Simulation summary

PtSe₆SnTi (Cm), sheet, thickness of 3 layers by r2SCAN meta-GGA => conduction band minimum below the vacuum level 4.97 eV